Within harmonic transition-state theory on RPBE//rev-vdW-DF2, the reaction Rh(EtCp)(chd)* → Rh(cyclo[CH2CHCHCHCHCH])(EtCp)* + H* on Rh(211) precovered with 7.9 O per nm² (1.78 nm² cell, chd: 1,3-cyclohexadiene) (remark: the layer rearranges into a higher form than its reference, and a lower one may exist; may be too fast, as any rise to the separated fragments isn't counted) is found to have a log10(reaction probability per collision from the gas) at 300 °C, site blocking by the layer ignored of -32.5.
the reaction MoO2Br2* → MoO2Br* + Br* on Mo(321) precovered with 6.3 Br per nm² (1.11 nm² cell) was studied in harmonic transition-state theory on r²SCAN+rVV10//rev-vdW-DF2 (remark: the same calculation in rev-vdW-DF2 missed its lab check on clean surfaces' barriers; the saddle has no imaginary mode on a rigid slab; the layer rearranges into a higher form than its reference, and a lower one may exist; may be too fast, as any rise to the separated fragments isn't counted), where its log10(reaction probability per collision from the gas) at 300 °C, site blocking by the layer ignored equals 0.0.
the elementary step MoO2Br2* → MoOBr2* + O* on the Si termination of tetragonal MoSi2(112) at 8.1 nm⁻² Cl precoverage (in-plane cell area 1.24 nm²) was studied in harmonic transition-state theory on optB88-vdW//rev-vdW-DF2 (remark: the same calculation in rev-vdW-DF2 missed its lab check on clean surfaces' barriers; the layer has a lower arrangement that the search missed; the surface itself rearranges; the layer rearranges into a higher form than its reference, and a lower one may exist; may include a further rebuilding of the surface; any barrier to entering the layer is left out; may be too fast, as any rise to the separated fragments isn't counted), where its log10(reaction probability per collision from the gas) at 300 °C, site blocking by the layer ignored equals -1.0.
the reaction Ir(cod)(Cp)* → Ir(cod)* + (Cp)* on Ir(111) precovered with 1.2 (Cp) per nm² (1.61 nm² cell, cod: 1,5-cyclooctadiene) was studied in harmonic transition-state theory on optB88-vdW//rev-vdW-DF2 (remark: the same calculation in rev-vdW-DF2 missed its lab check on clean surfaces' barriers; any barrier to entering the layer is left out; DFT didn't follow the whole path; may be too fast, as any rise to the separated fragments isn't counted), where its log10(reaction probability per collision from the gas) at 300 °C, site blocking by the layer ignored equals -4.0.
Within harmonic transition-state theory on rev-vdW-DF2, the elementary step Ru(chd)(CO)3(ads) → Ru(cyclo[CH2CHCHCHCHCH])(CO)3(ads) + H(ads) on NH-precovered Ru(10-15) (5.9 NH/nm²) (1.69 nm² cell, chd: 1,3-cyclohexadiene) (remark: this method missed its lab check on clean surfaces' barriers; the layer rearranges into a higher form than its reference, and a lower one may exist; the search may have missed a lower arrangement of the layer; DFT didn't follow the whole path; may be too fast, as any rise to the separated fragments isn't counted) is found to have a log10(reaction probability per collision from the gas) at 300 °C, site blocking by the layer ignored of 0.0.